First-principles data

[HSE06@PBE] SnSiS2Se2 (C2): computed E_gap = 2.56 eV